Q: What does DFT (r2SCAN) give for Sn2LaNaO6 (Fm-3m, #225) (2.5 GPa)?
A: The volume is 12.9 Å³ per atom.